Simulation summary

formula & space group & system & functional & remark & substitution energy E_sub [eV] \\
\hline
Sn5SiC6 & P31m & B substituting for C (site 3 of 3), 1 in 18 & PBEsol & - & 0.5 \\
In3Al2As4Sb & P1, triclinic & lead replacing indium (PbIn) (site 1 of 3), substituted fraction x = 1/9 & LAK & doubtful: it includes the strain energy of another functional's geometry & 1.5 \\
C15 NbCr2 & Fd-3m & Mn substituting for Cr, 1 in 16 & r²SCAN & - & 0.0 \\
AuBe5-type LuCu5 & - & platinum replacing copper (PtCu) (6-fold site), substituted fraction x = 1/20 & r²SCAN & - & -1.3 \\
Al4PAs3 & Amm2, orthorhombic & tin replacing arsenic (SnAs) (site 2 of 2), substituted fraction x = 1/12 & PBE & doubtful: it includes the strain energy of another functional's geometry & 2.5 \\
chalcopyrite CuGaSe2 & - & mercury replacing copper (HgCu), substituted fraction x = 1/8 & WC & doubtful: it includes the strain energy of another functional's geometry & 1.2 \\
rock-salt TiN & Fm-3m & P substituting for N, 1 in 16 & MACE-MPA-0 (machine-learned potential) & - & 2.6 \\
TaSiC2 & P3m1, trigonal & bismuth replacing silicon (BiSi), substituted fraction x = 1/9 & LDA & doubtful: it includes the strain energy of another functional's geometry & 3.2 \\